{"formula": "orthorhombic Rb2LuYO4", "sg": "Pmma", "xc": "DFT (r2SCAN)", "heat of formation [eV per atom]": -2.95}
{"formula": "orthorhombic LiRh2Ir", "sg": "Imm2", "xc": "DFT (PBE)", "average volume per atom [Å3/atom]": 13.7}
{"formula": "Mn2AgAsSe", "sg": "Cm", "case": "element: Mn", "xc": "PBEsol+U+V (U and V by linear response)", "maximum atomic moment m_max within PBEsol+U+V [Bohr magnetons]": 4.38}
{"formula": "rhombohedral CsGdSe2", "sg": "R-3m", "xc": "DFT (PBE)", "maximum local magnetic moment [Bohr magnetons]": 6.91, "magnetic polarization J [T]": 0.00, "ferromagnetic stabilization energy relative to the lowest competing magnetic order [meV per magnetic atom]": -4}